Computed values

A (010)-oriented surface of Al2 Sn4 Sr3 (space group C2/m) (6.8 Å film) was studied in MACE-MPA-0 (machine-learned potential), where its surface energy γ equals 0.57 J/m^2. A (010)-oriented surface of C1 Mo1 S1 (space group Cmc2_1) (20.2 Å film) was studied in LDA (remark: doubtful: it includes the strain energy of another functional's geometry), where its surface energy γ equals 1.23 J/m^2. Within BLYP, a (001)-oriented surface of O6 Rh2 W1 (space group P4_2/mnm) (13.5 Å film) (remark: doubtful: it includes the strain energy of another functional's geometry) is found to have a surface energy γ of 1.20 J/m^2. Within r2SCAN+D3(BJ), a (010)-oriented surface of F8 Mg1 Sr1 Zn2 (space group Cmmm) (10.6 Å film) is found to have a surface energy γ of 0.58 J/m^2. A (110)-oriented surface of Cr2 V3 W6 (space group C2/m) (8.5 Å film) was studied in r2SCAN+rVV10 (remark: doubtful: it includes the strain energy of another functional's geometry), where its surface energy γ equals 3.87 J/m^2. A (010)-oriented surface of Mo1 N3 Y1 (space group P2_1/m) (3.6 Å film) was studied in LDA (remark: doubtful: it includes the strain energy of another functional's geometry), where its surface energy γ equals 1.29 J/m^2. The (100) surface of Pd2Au8Ag (space group C2/m) (14.0 Å film) was studied in optB88-vdW (remark: doubtful: it includes the strain energy of another functional's geometry), where its surface energy γ equals 1.62 J/m^2. The (100) surface of CuTa2O6 (space group P-1) (7.3 Å film) was studied in r2SCAN+rVV10 (remark: not the ground state; doubtful: it includes the strain energy of another functional's geometry), where its surface energy γ equals 1.03 J/m^2. Within LDA, a (110)-oriented surface of Al1 Mg1 Ni1 Pt1 (space group F-43m) (17.0 Å film) (remark: doubtful: it includes the strain energy of another functional's geometry) is found to have a surface energy γ of 1.52 J/m^2. Within rev-vdW-DF2, the (110) surface of Sr3Pd2As3 (space group Cmcm) (8.1 Å film) (remark: doubtful: it includes the strain energy of another functional's geometry) is found to have a surface energy γ of 1.06 J/m^2. The (100) surface of CaAl2Se4 (space group I422) (7.4 Å film) was studied in r2SCAN, where its surface energy γ equals 0.16 J/m^2. Within PET-OMAD-S+D3(BJ) (machine-learned potential), a (11-20)-oriented surface of As2 Li4 Sr1 (space group R-3m) (4.4 Å film) is found to have a surface energy γ of 1.05 J/m^2. Within HSE06, the (11-20) surface of YTlSSe (space group P63mc) (8.0 Å film) is found to have a surface energy γ of 0.54 J/m^2. A (110)-oriented surface of Bi3 S6 Sb1 (space group Cmc2_1) (8.5 Å film) was studied in r2SCAN, where its surface energy γ equals 0.18 J/m^2. Within PET-MAD-S 1.6 (machine-learned potential), a (100)-oriented surface of Mo4 Ta5 (space group I4/mmm) (9.6 Å film) is found to have a surface energy γ of 3.46 J/m^2. Within HSE06, the (100) surface of HfAuN (space group Pmmn) (9.2 Å film) (remark: doubtful: it includes the strain energy of another functional's geometry) is found to have a surface energy γ of 1.61 J/m^2. Within r2SCAN, a (001)-oriented surface of Rh1 Sb1 (space group Pnma) (9.5 Å film) is found to have a surface energy γ of 1.03 J/m^2. Within r2SCAN, a (100)-oriented surface of Ca1 Ge1 Rh1 Si2 (space group I4mm) (4.2 Å film) is found to have a surface energy γ of 1.11 J/m^2. Within HSE06, a (010)-oriented surface of Mo3 V1 (space group Immm) (8.7 Å film) (remark: doubtful: it includes the strain energy of another functional's geometry) is found to have a surface energy γ of 3.22 J/m^2. A (10-10)-oriented surface of Ga1 Ir1 Sc1 (space group P-62m) (12.1 Å film) was studied in vdW-DF-C09 (remark: doubtful: it includes the strain energy of another functional's geometry), where its surface energy γ equals 2.05 J/m^2. A (001)-oriented surface of Al5 Mo1 Ru6 (space group Immm) (6.3 Å film) was studied in vdW-DF3-opt2 (remark: doubtful: it includes the strain energy of another functional's geometry), where its surface energy γ equals 2.55 J/m^2. A (11-20)-oriented surface of Sc1 Te1 (space group P6_3/mmc) (10.2 Å film) was studied in HSE06 (remark: doubtful: it includes the strain energy of another functional's geometry), where its surface energy γ equals 0.68 J/m^2. Within r2SCAN, a (100)-oriented surface of Au3 Cu2 Pd3 (space group Immm) (3.9 Å film) is found to have a surface energy γ of 1.58 J/m^2. Within PBEsol, a (100)-oriented surface of As1 Au1 Sn1 (space group C2) (6.7 Å film) is found to have a surface energy γ of 0.38 J/m^2.